Calculated properties

Calculations on a V_O defect in the vicinity of the interface between HfO2/SiO2 and Si0.75Ge0.25(001) coherently strained to Si (2.6 Å into the amorphous SiO2 from interface 1, the upper (001) face of Si0.75Ge0.25 against SiO2, total charge 0, reaction: among the atoms of Si-Si + HF, a step that breaks F-H and forms Hf-O, O-Hf, Si-H and Si-F) with HISS (remark: one path at one site in one model; not checked against measurements) yield an E_FS relative to neutral site + HF(g) of -3.62 eV.